PBEsol run on monoclinic Ba2V2Te2O11 in P21/m finished: ΔEf = -2.23 eV/atom
vdW-DF-cx run on LiBa4Ga5Se12 in P-421c finished: calculated direct band gap = 1.82 eV
r2SCANh run on orthorhombic Ni3(BO3)2 in Pnnm finished: calculated band gap = 4.24 eV
LDA run on D022 VAl3 in I4/mmm finished: net magnetic moment μ = 0.00 Bohr magnetons per atom